Q: What does r²SCAN give for Y3IrO (Cmcm)?
A: The formation energy from the elements is -1.7 eV per atom.

Q: What does r²SCAN give for BaSnSb2 (I4/mcm)?
A: The formation energy from the elements is -0.7 eV per atom.

Q: What does r²SCAN give for Y4NiRh3 (Pmmm)?
A: The formation energy from the elements is -0.7 eV per atom.

Task: estimate the r²SCAN result for Y4As3S (I4/mmm).
Answer: formation energy from the elements -2.0 eV per atom